Relaxed structures from a DFT study of one impact of a neutral 25 eV Xe atom on a rearranged form of amorphous SiO2 with F; incident along the normal, on a line that passes 0.56 Å from F 1.4 Å below the top and 0.92 Å from Si 2.3 Å below the top

They can include metastable forms, forms that only their symmetry keeps from distorting, and reference structures, such as a clean host or a free molecule. Many lattices were held, and may come from another functional. Learned potentials proposed many of the starting structures, and made any amorphous part.

A slab after an impact (12 F, 12 H, 108 O and 58 Si atoms), relaxed in r2SCAN with the first 38 atoms held:
190
Lattice="11.8639 12.0409 0 -12.2324 12.0409 0 0 0 24.7" pbc="T T F"
H -5.553 8.504 2
H 6.495 8.504 2
H 1.397 2.37 2.221
H -0.609 11.547 2.235
H 1.212 14.411 2.221
H -6.341 16.294 2.189
H 5.707 16.294 2.189
H -0.793 23.588 2.235
O 0.269 11.59 2.618
O 0.085 23.631 2.618
O 0.771 2.226 2.933
O 0.587 14.267 2.933
O -4.071 15.686 3.092
O 7.977 15.686 3.092
H -1.415 4.226 3.212
H -1.599 16.267 3.212
Si -5.477 8.685 3.449
Si 6.571 8.685 3.449
Si -5.627 15.999 3.436
Si 6.421 15.999 3.436
O -4.856 10.182 3.744
O 7.192 10.182 3.744
Si -11.461 12.805 3.654
Si 0.587 12.805 3.654
H 2.94 4.14 3.884
H 2.756 16.181 3.884
Si -2.604 3.98 4.027
Si -2.789 16.021 4.027
O -4.499 7.546 4.092
O -6.972 8.57 4.086
O 5.076 8.57 4.086
O -6.291 14.709 4.147
O 5.757 14.709 4.147
O -4.683 19.587 4.092
O -9.996 12.446 4.21
O 2.052 12.446 4.21
O -5.744 17.223 4.481
O 6.304 17.223 4.481
O -2.078 2.335 4.13
O -2.855 5.679 4.275
O 9.092 11.887 4.496
O -3.088 12.029 4.644
Si -4.269 6.135 4.804
O -0.547 12.887 4.808
O -3.136 17.419 4.806
O -0.245 0.696 4.915
O -2.548 14.664 4.903
Si -4.121 10.835 5.044
Si 7.966 10.869 5.007
Si 10.034 13.124 5.027
Si -4.55 18.224 4.972
O -8.166 10.772 5.114
O 3.93 10.768 5.098
Si 2.729 4.28 5.291
Si -7.796 9.226 5.334
Si -2.07 13.157 5.251
Si 2.564 16.311 5.275
Si 4.293 9.223 5.366
Si -9.016 12.123 5.444
Si 3.09 12.118 5.43
O 2.203 17.87 5.481
F -3.077 3.84 5.626
O 2.385 5.836 5.559
Si -7.067 14.65 5.597
Si 5.025 14.673 5.609
O 2.683 20.463 5.631
O 2.901 8.425 5.66
O -7.878 13.261 5.669
O 4.186 13.284 5.675
O -3.244 9.731 5.93
O 8.745 9.749 5.917
O 1.362 15.403 5.899
O -8.069 15.881 5.899
O 3.975 15.875 5.922
O 1.58 3.365 5.989
O 6.839 11.556 5.999
O -5.271 11.372 6.074
O -4.369 6.334 6.436
Si 2.719 7.066 6.526
Si 2.47 19.093 6.47
O 9.71 13.299 6.631
O -4.707 18.489 6.55
O -6.859 9.023 6.683
O 5.223 9.012 6.715
O 2.233 11.91 6.805
O -9.904 11.998 6.804
O -6.016 14.809 6.816
O 6.08 14.885 6.824
O -2.089 13.073 6.884
O -0.722 3.365 7.286
O 4.105 6.754 7.339
O -0.906 15.404 7.27
O 3.86 18.792 7.301
Si 0.712 15.381 7.382
Si 0.88 3.334 7.453
Si -2.966 9.699 7.519
Si 8.988 9.731 7.518
O 1.195 19.23 7.463
O 1.492 7.268 7.58
Si 6.747 11.601 7.625
O -3.534 15.219 7.601
Si -1.981 2.444 7.712
Si -5.297 11.467 7.698
Si -2.11 14.455 7.767
Si -4.271 6.842 7.9
Si 5.043 7.942 7.948
Si -7.089 7.954 7.888
O -2.966 8.057 8.024
O -1.547 10.255 8.003
Si -4.952 14.523 7.965
Si 7.074 14.607 8.047
O 8.513 15.32 7.959
Si -4.337 19.024 8.025
O -3.267 20.234 7.996
O -1.849 22.46 7.955
O -4.719 12.917 8.083
O 7.344 13.011 8.117
O 1.209 14.044 8.12
O 1.414 2.023 8.245
O 7.725 10.464 8.242
Si 1.796 12.549 8.228
O 1.169 16.682 8.232
O 1.252 4.699 8.283
O -4.227 10.36 8.278
O 5.256 11.457 8.271
Si -10.309 12.521 8.281
O -5.63 7.462 8.441
O -6.736 11.255 8.406
O -0.777 6.422 8.541
Si 0.855 6.219 8.632
O 6.446 7.453 8.592
Si 0.704 18.192 8.611
O -0.906 18.288 8.718
O 0.584 11.636 8.835
O -11.505 11.593 8.881
O -3.426 5.989 9.005
O -3.579 17.954 8.994
O -7.877 8.587 9.135
O -1.619 1.861 9.192
Si -2.13 6.959 9.156
O 4.182 8.574 9.157
O -8.967 12.462 9.221
O 3.086 12.649 9.206
Si -0.74 10.865 9.298
O -1.913 14.092 9.321
Si -1.003 22.848 9.289
O -5.412 14.947 9.464
O 6.482 15.006 9.519
Si 4.473 11.919 9.636
Si -7.572 11.809 9.711
Si -2.146 18.12 9.748
O 1.43 18.604 9.99
O 1.337 6.579 10.127
O -0.615 21.475 10.071
O -0.292 9.6 10.213
O -1.796 11.684 10.21
O 10.273 11.614 10.332
O -6.606 12.826 10.514
O 5.456 12.82 10.541
Si 9.714 13.126 10.5
O -1.967 7.626 10.592
O 4.032 10.698 10.605
Si -2.356 13.169 10.557
F -1.883 16.793 10.577
Si -7.88 8.996 10.695
Si 4.066 9.096 10.671
O -7.903 10.606 10.749
Si -5.403 13.886 10.702
Si 6.637 13.909 10.72
O -3.948 13.164 10.821
O 8.113 13.218 10.768
O -2.146 19.377 10.768
O 2.705 8.543 11.349
Si -1.124 20.527 11.282
F -6.562 8.456 11.38
Si -0.948 8.663 11.353
Si 1.652 7.336 11.518
F 5.297 8.603 11.531
Si 1.586 19.243 11.458
O 2.722 20.394 11.452
F -1.447 1.724 11.763
F -1.639 13.732 11.841
F -5.67 14.653 12.047
O 0.184 19.861 11.967
O 0.25 7.908 12.114
F 6.386 14.638 12.094
F -1.846 9.451 12.371
F 2.011 18.083 12.436
F -1.902 21.363 12.365
F 2.202 6.29 12.553
